First-principles data

- C$_{4}$GeSi$_{4}$Sn (space group #82), neutral silicon antisite on the tin site, 40-atom host supercell: HISS calculated widest band gap in the vicinity of the Fermi level 2.081 eV, calculated occupied-unoccupied gap 2.081 eV